triclinic In$_{3}$SbO$_{7}$ (No. 2)
functional: r2SCAN
ρ: 7.14 g cm⁻³
cohesive energy of the solid: 4.43 eV/atom

rhombohedral bismuth arsenide (BiAs) (No. 155)
functional: r²SCAN+D4
ρ: 7.66 g cm⁻³
electronic density of states at the Fermi level N(E$_{F}$): 0.25 per eV per atom

orthorhombic AgSi$_{2}$P$_{3}$ (No. 36)
functional: r²SCAN+rVV10
ρ: 3.69 g cm⁻³
E$_{compound}$ − E$_{competing}$ phases: -7 meV/atom
cohesive energy of the solid: 4.06 eV/atom

orthorhombic strontium aluminum nitride (Sr$_{3}$Al$_{2}$N$_{4}$) (No. 52)
functional: r2SCAN
ρ: 4.39 g cm⁻³
cohesive energy of the solid: 4.74 eV/atom
expt.: Sr3Al2N4 (orthorhombic): density 4.38 g/cm³ (single crystal, calculated from lattice parameters)

orthorhombic lanthanum nickel arsenide (LaNi$_{2}$As$_{2}$) (No. 44)
functional: r2SCAN
ρ: 7.49 g cm⁻³
cohesive energy of the solid: 4.69 eV/atom
electronic density of states at the Fermi level N(E$_{F}$): 0.465 per eV per atom

rhombohedral Ir-Ag-Au-Zn compound IrAg$_{53}$Au$_{6}$Zn$_{20}$ (No. 160)
functional: r2SCAN
ρ: 10.57 g cm⁻³
E$_{compound}$ − E$_{competing}$ phases: 53 meV/atom
cohesive energy of the solid: 2.63 eV/atom
electronic density of states at the Fermi level N(E$_{F}$): 0.32 per eV per atom

tetragonal Ac$_{4}$SiP$_{2}$Se (No. 123)
functional: r²SCAN+rVV10
ρ: 7.03 g cm⁻³
E$_{compound}$ − E$_{competing}$ phases: 34 meV/atom
cohesive energy of the solid: 5.35 eV/atom
electronic density of states at the Fermi level N(E$_{F}$): 0.17 per eV per atom

monoclinic Sr$_{39}$LaCu$_{15}$CdO$_{64}$ (No. 5)
functional: r2SCAN
ρ: 5.48 g cm⁻³
E$_{compound}$ − E$_{competing}$ phases: 45 meV/atom
cohesive energy of the solid: 4.91 eV/atom

Ni3Ge2 (Pmma)
functional: PBEsol
ρ: 8.61 g cm⁻³
E$_{compound}$ − E$_{competing}$ phases: 13 meV/atom
electronic density of states at the Fermi level N(E$_{F}$): 0.53 per eV per atom

orthorhombic W$_{2}$SiSe$_{6}$ (No. 39)
functional: r2SCAN
ρ: 5.80 g cm⁻³
E$_{compound}$ − E$_{competing}$ phases: 15 meV/atom
cohesive energy of the solid: 4.54 eV/atom

cubic zirconium aluminum nitride (Zr$_{3}$Al$_{3}$N) (No. 227)
functional: r2SCAN
ρ: 5.31 g cm⁻³
E$_{compound}$ − E$_{competing}$ phases: 38 meV/atom
cohesive energy of the solid: 5.60 eV/atom
electronic density of states at the Fermi level N(E$_{F}$): 0.47 per eV per atom

cubic cobalt nickel beryllium silicide (Co$_{2}$Ni$_{2}$BeSi$_{3}$) (No. 224)
functional: r2SCAN
ρ: 6.70 g cm⁻³
E$_{compound}$ − E$_{competing}$ phases: 128 meV/atom
cohesive energy of the solid: 4.94 eV/atom
electronic density of states at the Fermi level N(E$_{F}$): 0.49 per eV per atom

orthorhombic Ta-Re-Be compound TaReBe (No. 63)
functional: r2SCAN
ρ: 14.98 g cm⁻³
E$_{compound}$ − E$_{competing}$ phases: 210 meV/atom
cohesive energy of the solid: 6.71 eV/atom
electronic density of states at the Fermi level N(E$_{F}$): 0.39 per eV per atom

MgNi3In2 (P-3m1)
functional: r2SCAN
ρ: 8.14 g cm⁻³
E$_{compound}$ − E$_{competing}$ phases: 36 meV/atom
cohesive energy of the solid: 3.58 eV/atom
electronic density of states at the Fermi level N(E$_{F}$): 0.51 per eV per atom

hexagonal magnesium selenide (MgSe) (No. 194)
functional: r²SCAN+rVV10
ρ: 4.22 g cm⁻³
E$_{compound}$ − E$_{competing}$ phases: 6 meV/atom
cohesive energy of the solid: 3.73 eV/atom
expt.: MgSe (phase not stated): cohesive energy 662 kJ/mol (heats of formation); MgSe (rock salt, Fm-3m): density 4.2 g/cm³

tetragonal Na$_{2}$Si$_{9}$P$_{2}$ (No. 115)
functional: r²SCAN+rVV10
ρ: 2.34 g cm⁻³
E$_{compound}$ − E$_{competing}$ phases: 75 meV/atom
cohesive energy of the solid: 4.19 eV/atom